Computed values

Calculations on Zr$_{6}$RuGa$_{2}$ (P$\bar{6}$2m) with HSEsol yield a density of states N(E) averaged over approximately E$_{F}$ ± 0.2 eV of 0.762 states/eV per atom, a Hill shear modulus of 58.96 GPa, an aggregate Young's modulus Y (VRH) of 152.5 GPa, an elastic constant C$_{11}$ of 202.5 GPa, an elastic constant C$_{12}$ of 93.73 GPa and an elastic constant C$_{13}$ of 80.33 GPa. With r2SCAN+SOC, we obtain for HfTiNbSn (P4mm) a density of states N(E) averaged over approximately E$_{F}$ ± 0.2 eV of 0.660 states/eV per atom and an average v$_{F}$ of 3.875 10⁵ m/s.